An O atom (bonded to 2 In and 1 Zn at 1.93 to 2.12 Å) in low-density a-InGaZnO₄ (ρ = 4.75 g/cm³) (defect-free, quenched sample 4) was studied in HSE06 on r2SCAN geometries (remark: such values missed their lab check; a learned potential made the glass), where its ¹⁷O quadrupole coupling constant (C_Q) equals 5.39 MHz.
Within HSE06 on r2SCAN geometries, an O atom (bonded to 3 In and 1 Zn; 3.02 Å from the defect) at an O vacancy holding two H (charge +2; as one H on metal and a hydroxyl; the missing O was bonded to 2 In and 1 Zn; nearest metals In at 2.0 Å, In at 2.1 Å, Zn at 2.3 Å, In at 3.2 Å and Zn at 3.3 Å) in amorphous In-Ga-Zn-O (In:Ga:Zn = 5:1:3) (remark: such values missed their lab check; a learned potential made the glass) is found to have a ¹⁷O quadrupole coupling constant (C_Q) of -1.45 MHz.